First-principles data

When Fe2PtPd in P4/mmm (ε_biax = +2.4% in the (001) plane, all other strains zero) is calculated with vdW-DF, the N(E) within ~0.2 eV of E_F is 0.775 states/eV per atom, the mean Fermi speed is 3.880 10⁵ m/s, the near-E_F spin polarization is -62.73 % and the highest spin moment of any atom is 3.009 μB.
We ran rev-vdW-DF2 on W2VS3Se3 in Cm and found that its N(E) within ~0.2 eV of E_F is 0.387 states/eV per atom.
We ran GGA-PBEsol on RuTiAl in I4mm (+4.5% shear strain between [110] and [001]) and found that its N(E) within ~0.2 eV of E_F is 1.119 states/eV per atom, its mean Fermi speed is 1.871 10⁵ m/s, its near-E_F spin polarization is -3.14 %, its highest spin moment of any atom is 0.267 μB, its elastic strain energy is 8.947 meV/atom and its τ_shear is 4.147 GPa.
We ran GGA-PBEsol on CaCo2Si2 in I4/mmm (ε_biax = -1.2% in the (001) plane) and found that its N(E) within ~0.2 eV of E_F is 0.402 states/eV per atom, its elastic strain energy is 3.652 meV/atom and its direction-averaged in-plane stress σ_ip (positive for tension) is -3.343 GPa.
We ran HSE on V2In3 in C2/m and found that its N(E) within ~0.2 eV of E_F is 0.348 states/eV per atom, its modulus of rigidity (Hill average) is 41.55 GPa, its Young's modulus E in the Hill approximation is 107.8 GPa, its ν (Hill average) is 0.297, its longitudinal wave velocity of the polycrystalline aggregate is 4.305 km s⁻¹ and its transverse wave speed c_T in a polycrystalline solid is 2.312 km s⁻¹.
We ran GGA-PBEsol on Ca2AuZn6 in P-3m1 (remark: doubtful) and found that its N(E) within ~0.2 eV of E_F is 0.445 states/eV per atom.
When Sc2PBi in P6_3/mmc is calculated with r²SCAN, the N(E) within ~0.2 eV of E_F is 0.427 states/eV per atom.
When IrSb in P6_3/mmc (+2.4% strain applied along the [1-100] axis) is calculated with WC, the N(E) within ~0.2 eV of E_F is 0.496 states/eV per atom and the mean Fermi speed is 7.214 10⁵ m/s.
We ran mBEEF on Cr2SiMoC4 in P3m1 (using the Ti2SiMoC4 cell parameters) and found that its N(E) within ~0.2 eV of E_F is 0.311 states/eV per atom, its near-E_F spin polarization is 7.46 % and its highest spin moment of any atom is 2.633 μB.
When MgY3O in Pm-3m is calculated with GGA-PBEsol, the N(E) within ~0.2 eV of E_F is 0.627 states/eV per atom.
We ran HSE on CrC in Cmcm and found that its N(E) within ~0.2 eV of E_F is 0.354 states/eV per atom and its mean Fermi speed is 4.951 10⁵ m/s.
When MgHfPtZn in F-43m (under 5 GPa) is calculated with GGA-PBEsol, the N(E) within ~0.2 eV of E_F is 0.430 states/eV per atom and the mean Fermi speed is 4.223 10⁵ m/s.
We ran r²SCAN on Au2SnGeTe4 in Fmm2 and found that its N(E) within ~0.2 eV of E_F is 0.125 states/eV per atom.
When Ti4IrPd in P4/mmm is calculated with r²SCAN, the N(E) within ~0.2 eV of E_F is 0.542 states/eV per atom.
When FePtRhGe in F-43m is calculated with r²SCAN, the N(E) within ~0.2 eV of E_F is 1.029 states/eV per atom, the mean Fermi speed is 2.978 10⁵ m/s, the near-E_F spin polarization is -33.22 % and the highest spin moment of any atom is 3.223 μB.
We ran r2SCAN+rVV10 on La4NiAl3 in Pmm2 and found that its N(E) within ~0.2 eV of E_F is 0.938 states/eV per atom.